Formula  Space group  System  Theory  Remark  Result
Al4SbAsBi2  P-4m2  1 + 1 superlattice  r²SCAN+D3(BJ)  -  electron band mass 0.08 mₑ
W-Re-Mo compound W₆ReMo  P2/m  2/2 superlattice  PBEsol  -  ΔEf 0.03 eV per atom
K2TlInO2Se2  Pmm2  1 + 1 superlattice  PBEsol  -  volume per atom 26.2 Å³ per atom
CoPdPtNi2  Pm  1 + 1 superlattice  PBEsol  -  computed band gap Eg 0.00 eV
Pt₂GeSi  Pmc2₁  -  rSCAN  -  DOS near EF (about ±0.4 eV) 0.238 states/eV per atom
WTe₂ (tungsten(IV) telluride)  -  sheet, bilayer, 0° twist, Te atop W  LDA  doubtful  electron affinity 3.24 eV
VGeSe₄  P3̄m1  2/2 superlattice  PBE+D3(BJ)  -  density 5.900 g/cm^3; avg. NN distance rNN 2.526 angstrom; cell parameter a 3.506 angstrom; c lattice constant 23.24 angstrom; mean separation ⟨d⟩ between vanadium and its 6 closest neighbors 2.514 angstrom; mean separation ⟨d⟩ between germanium and its 6 closest neighbors 2.539 angstrom
Al₃PSbAs  Pmm2  1/1 superlattice  MACE-MPA-0 (machine-learned potential)  -  GH 34.42 GPa; VRH Young's modulus 89.35 GPa; Poisson's ratio νH in the Hill approximation 0.298; hardness (Vickers, empirical estimate) 5.197 GPa; aggregate compressional wave velocity VP 5.818 km/s; isotropic aggregate VS 3.120 km/s